At the PET-OMat-S (machine-learned potential) level, Ti₂VN₃ (I4/mmm, #139) shows a softest optical mode frequency at q = 0 (negative if unstable) of 156.3 1/cm.